Calculated properties

Compound  Symmetry  Theory  Result
In₂AsSe  P4/mmm  DFT-r2SCAN  nearest-neighbour In–As distance 2.86 Å; nearest-neighbour In–Se distance 2.86 Å
iron titanium nitride FeTi₅N₆  C2/m  DFT-r2SCAN  nearest-neighbour Ti–N distance 2.09 Å; nearest-neighbour Fe–N distance 2.15 Å
lanthanum cobalt antimonide LaCo₄Sb₁₂  Im-3  DFT-r2SCAN  nearest-neighbour Co–Sb distance 2.56 Å; nearest-neighbour La–Sb distance 3.42 Å
C6H14F4N2O2Zr  P-1  r2SCAN+rVV10  nearest-neighbour H–C distance 1.08 Å; nearest-neighbour C–O distance 1.25 Å; nearest-neighbour N–C distance 1.32 Å; nearest-neighbour Zr–F distance 1.98 Å
SrIrIO₆  P312  DFT-r2SCAN  nearest-neighbour I–O distance 1.95 Å; nearest-neighbour Ir–O distance 2.02 Å; nearest-neighbour Sr–O distance 2.52 Å
Ba₇Pd₂In₂ intermetallic  Cmmm  DFT-r2SCAN  In–In nearest-neighbor distance 2.90 Å; nearest-neighbour Ba–Pd distance 3.13 Å
calcium scandium vanadium oxide Ca₂ScVO₆  P2₁/c  DFT-r2SCAN  nearest-neighbour V–O distance 1.87 Å; nearest-neighbour Sc–O distance 2.08 Å; nearest-neighbour Ca–O distance 2.34 Å
RbCu₂ICl₂  P2₁/m  r2SCAN+rVV10  nearest-neighbour Cu–Cl distance 2.36 Å; nearest-neighbour Cu–I distance 2.65 Å; nearest-neighbour Rb–Cl distance 3.24 Å
Zr3NbRu4  Pmmm  DFT-r2SCAN  nearest-neighbour Nb–Ru distance 2.75 Å; nearest-neighbour Zr–Ru distance 2.77 Å
La₅Pt₂Bi intermetallic  I4/mcm  DFT-r2SCAN  nearest-neighbour La–Pt distance 3.04 Å; nearest-neighbour La–Bi distance 3.54 Å
C12H20Ca2CuN6O22  P-1  r2SCAN+rVV10  nearest-neighbour O–H distance 0.97 Å; nearest-neighbour C–H distance 1.08 Å; nearest-neighbour C–O distance 1.23 Å; nearest-neighbour O–N distance 1.24 Å; nearest-neighbour C–N distance 1.32 Å; nearest-neighbour Cu–O distance 1.96 Å
Mg2Pd5InSi2  P4/mbm  DFT-r2SCAN  nearest-neighbour Pd–Si distance 2.39 Å; nearest-neighbour Mg–Si distance 2.76 Å; nearest-neighbour Pd–In distance 2.78 Å